AuCd3 (space group P63cm) by r2SCAN, harmonic → r2SCAN maximum zone-center phonon frequency without the nonanalytic correction 157 cm-1, largest imaginary phonon frequency (r2SCAN, given as negative, 0 if none) -13 cm-1, softest optical mode frequency at the Γ point (r2SCAN, negative for an unstable mode) -13 cm-1, ω_max (r2SCAN) 160 cm-1, DFT (r2SCAN) frequency of the lowest-lying period-doubling lattice mode (imaginary taken as negative) -8 cm-1
LiTi3O6 (space group No. 8) by r2SCAN, harmonic → r2SCAN maximum zone-center phonon frequency without the nonanalytic correction 667 cm-1, largest imaginary phonon frequency (r2SCAN, given as negative, 0 if none) -202 cm-1, softest optical mode frequency at the Γ point (r2SCAN, negative for an unstable mode) 104 cm-1, ω_max (r2SCAN) 677 cm-1, DFT (r2SCAN) frequency of the lowest-lying period-doubling lattice mode (imaginary taken as negative) 68 cm-1
Sr2AlSbO6 (space group No. 225) by r2SCAN, harmonic → r2SCAN maximum zone-center phonon frequency without the nonanalytic correction 823 cm-1, largest imaginary phonon frequency (r2SCAN, given as negative, 0 if none) -51 cm-1, softest optical mode frequency at the Γ point (r2SCAN, negative for an unstable mode) -51 cm-1, ω_max (r2SCAN) 823 cm-1, DFT (r2SCAN) frequency of the lowest-lying period-doubling lattice mode (imaginary taken as negative) 67 cm-1, r2SCAN phonon frequency for octahedral tilting (imaginary values given as negative) -51 cm-1
Cu2O(SO4) (space group C2/m) by harmonic phonons (r2SCAN, with PBEsol+U's Born charges) → r2SCAN maximum zone-center phonon frequency without the nonanalytic correction 1184 cm-1, softest optical mode frequency at the Γ point (r2SCAN, negative for an unstable mode) 82 cm-1, ω_max (r2SCAN) 1257 cm-1, DFT (r2SCAN) frequency of the lowest-lying period-doubling lattice mode (imaginary taken as negative) -8 cm-1